We ran transition-state theory with Eckart tunneling on PBE0-D3(BJ)//ωB97X-D3(BJ) on the gas-phase ligand exchange MoH2Cp2 + TiCl4 → MoHCp2Cl + TiHCl3 (remark: not checked against measurements) and found that its log10 of the rate constant in cm³ molecule⁻¹ s⁻¹ (100 °C, high-pressure limit) is -26.0, its log10 of the rate constant in cm³ molecule⁻¹ s⁻¹ (200 °C, high-pressure limit) is -23.8, its log10 of the rate constant in cm³ molecule⁻¹ s⁻¹ (300 °C, high-pressure limit) is -22.3 and its log10 of the rate constant in cm³ molecule⁻¹ s⁻¹ (400 °C, high-pressure limit) is -21.3.

We ran r²SCAN on nickel-site copper in cubic trinickel silicide [No. 221] (rich limits set by the pure elements or spontaneous vacancies, ignoring other compounds) (remark: not checked against measurements) and found that its solution energy (Ni-rich, Cu from bulk Cu) is 0.41 eV and its solution energy (Si-rich, Cu from bulk Cu) is -0.17 eV.

When Mn diffusion along the coincidence interface of Cu(111) with two sheets of graphene (matched at 12:13 surface cells, rotated by 16.1°, graphene strained by -1.5% and -1.5%) is calculated with RPBE+D4 (remark: the same calculation in r2SCAN missed its lab check; an idealized interface), the energy of the substitutional Mn above the most stable state of Mn there is 0.00 eV and the energy of the pair of substitutional Mn and a vacancy on Cu sites above the most stable state of Mn there is 1.12 eV.

We ran GGA-PBEsol on rock-salt MgO with 4 Ga for Mg and 2 Mg vacancies per 16 formula units (lowest arrangement found, stress-free, space group C2/m) (remark: not checked against measurements) and found that its lowest zone-center optical phonon (30-atom cell, no LO-TO splitting) is 128 cm-1 and its highest zone-center optical phonon (30-atom cell, no LO-TO splitting) is 627 cm-1.

We ran r2SCAN ΔSCF on r2SCAN+rVV10 geometries on a surface In atom (bonded to 3 P, and to N of the adsorbate; 2.4 Å below the adsorbate-free surface's top heavy atom) beside reacted NF3 (split into N (on In and P), 2 × F (on P) and F (on In)) on bare InP(110) surface (coverage 0.68 per nm²) (remark: its lab check passed, but had no case like this; other products may be lower) and found that its core-level In 3d5/2 binding-energy shift (relative to the substrate's own line) is 0.21 eV, its initial-state part of the In 3d5/2 shift (relative to the substrate's own line) is 0.05 eV and its final-state (screening) part of the In 3d5/2 shift (relative to the substrate's own line) is 0.16 eV.

We ran r2SCAN+rVV10 on a loss peak (mostly the umbrella of CH3 bonded to Si) in the infrared difference spectrum (after less before, reacting groups only, field normal to the surface, 20 cm-1 line width) of the step O-H* + O-SiMe2(NMe2)* → (O)2SiMe2* + HNMe2 (earlier: SiMe2(NMe2)2 binds at O-H and loses NMe2 as HNMe2) on hydroxylated α-Al2O3(0001) surface with 15.3 bridging OH groups per nm² (1.4 nm² cell) (remark: not checked against measurements; the product may have lower forms) and found that its infrared intensity lost (per cell, as that of one line of the same height) is 10 km/mol.

When the reaction Si-C + CH3OH → Si-OCH3 + H-C of one molecule with one Si-C bond in amorphous Si40O40N18C10H14 cell representing SiOCN with 11 at.% H (at one 1.91 Å bond picked for a low transition state, with the attacked Si bonded to 1 O and 3 C, and the leaving C to 4 Si at angles of 106°, 107° and 122° to the bond, at the transition state) is calculated with r2SCAN+rVV10 (remark: the glass is a bond-switching model), the Bader charge of the attacked Si is 2.90 e, the Bader charge of the leaving C is -2.53 e, the Bader charge of the molecule's O is -1.30 e and the Bader charge of the transferred H is 0.39 e.

When substitutional Pt on the Ti site in amorphous Ti47N33O20 (mean over sites) is calculated with RPBE on r2SCAN geometries (remark: not checked against measurements; a learned potential made the glass), the substitution energy (against bulk Pt and bulk Ti) is 3.30 eV.

When the gas-phase protolysis SiH(N(CH3)2)3 + HCOOH → Si(N(CH3)2)3(OCHO) + H2 is calculated with ωB97M-V//ωB97X-D3(BJ), the Eckart tunneling factor at the highest transition state (100 °C) is 1.1, the Eckart tunneling factor at the highest transition state (200 °C) is 1.1, the Eckart tunneling factor at the highest transition state (300 °C) is 1 and the Eckart tunneling factor at the highest transition state (400 °C) is 1.

When oxygen-site fluorine adjacent to zirconium-site calcium in m-zirconium(IV) oxide (in its lowest form at each charge) is calculated with HSE (remark: not checked against measurements), the lowest principal value of the elastic dipole (positive if it expands the crystal) (charge -1, Fermi level at the valence band top) is 5.6 eV, the middle principal value of the elastic dipole (positive if it expands the crystal) (charge -1, Fermi level at the valence band top) is 7.6 eV and the highest principal value of the elastic dipole (positive if it expands the crystal) (charge -1, Fermi level at the valence band top) is 14.0 eV.

We ran r²SCAN on an O atom (bonded to 2 In and 1 Ga; 3.98 Å from the defect) at an O vacancy with one H 2.8 Å away (charge -1; as H on metal; the missing O was bonded to 3 In and 1 Ga; the metals nearest to the vacant site are Ga at 1.4 Å, In at 2.0 Å, In at 2.5 Å, In at 3.6 Å and Ga at 3.9 Å) in amorphous InGaZnO_x (In/Ga/Zn molar ratio 3/1/1) (remark: such values missed their lab check; a learned potential made the glass; metals trap two of the electrons, and in HSE06 such forms are almost never as stable as charge +1) and found that its quadrupole coupling C_Q of ¹⁷O is -2.97 MHz and its field-gradient asymmetry η is 0.67.

We ran HSE06 ΔSCF on a Si atom (bonded to 3 C at 1.94 to 1.96 Å and 1 Si at 2.59 Å; 1.6 Å from the defect's centre; 0.5 Å into the 4H-SiC from the interface at the Si face (0001) of 4H-SiC) at an O vacancy with added F (charge -1; 0.8 Å into the amorphous SiO2 from the interface at the Si face (0001) of 4H-SiC) in a stack of SiO2 on 4H-SiC(0001) and (000-1) (remark: atoms' shifts narrowly missed their lab check; one small model of the interface; the passivant doesn't stay bonded at the defect; the frozen core made Si's shifts 12% too large in test molecules) and found that its core-level Si 2p binding-energy shift (relative to the mean line inside the 4H-SiC without the defect) is -0.32 eV.

When gaseous SiOI2 (name: diiodooxosilicon) is calculated with binary-encounter-Bethe (BEB) theory on G0W0 levels//ωB97X-D3(BJ) (remark: not checked against measurements), the total electron-impact ionization cross section at 100 eV is 13.5 Å², the total electron-impact ionization cross section at 200 eV is 10.2 Å², the total electron-impact ionization cross section at 500 eV is 5.75 Å² and the total electron-impact ionization cross section at 1000 eV is 3.43 Å².

When an In atom (bonded to 5 O and 1 H; to 6 O without the defect; 2.27 Å from the defect) at an O vacancy holding one H (charge -1; as H on metal; the missing O was bonded to 3 In and 1 Zn; nearest metals In at 2.0 Å, Zn at 2.4 Å, In at 2.4 Å, In at 2.5 Å and Zn at 2.9 Å) in amorphous InGaZnO_x (In/Ga/Zn molar ratio 2/1/3) is calculated with HSE06 on r2SCAN geometries (remark: such values missed their lab check, which had only other elements; a learned potential made the glass; metals trap two of the electrons, and in HSE06 such forms are almost never as stable as charge +1; includes a lasting rearrangement of the glass), the quadrupole coupling C_Q of ¹¹⁵In is -190 MHz.

We ran r2SCAN molecular dynamics on the recoil ejection of SiH3 from the surface of fully H-terminated Si(110) surface dosed with a further 9.6 H atoms per nm² (kick along the outward normal to the group SiH3 as a whole, which has 1 Si-Si bond to the surface and whose Si lies 2.44 Å below the highest atom, 1.25 nm² cell at 0 K, one trajectory after a recoil of 8.292 eV) and found that its gain in potential energy (at 7.39 fs) is 0.36 eV, its gain in potential energy (at 14.99 fs) is 0.48 eV, its gain in potential energy (at 22.61 fs) is 0.14 eV, its gain in potential energy (at 29.8 fs) is 0.44 eV, its gain in potential energy (at 37.55 fs) is 1.11 eV and its gain in potential energy (at 45.65 fs) is 1.53 eV.

We ran RPBE on r2SCAN+rVV10 geometries on a shorted capacitor of wurtzite Al0.67Sc0.33N (0001) on Al(111) and under Ru(0001) (8 cation planes thick, ordered alloy with zigzag chains of the rarer cation, fcc Al and hcp Ru strained to fit the film, abrupt single-domain model, at the top electrode) (remark: the same calculation in r2SCAN+rVV10 missed its lab check; an electrode reconstructed; includes any change in the interface's bonding) and found that its change in the electron barrier on polarization switching (pointing away from the electrode minus toward it) is -0.50 eV.